Computed values

Calculations on CCl3F3Sn (#12) with DFT-LDA yield a computed direct gap Eg,dir of 3.631 eV.